According to PBE+D3(BJ), a sheet of rhombohedral Bi3Se4 in R-3m (thickness 1 layer) has a cleavage energy of 0.39 J/m².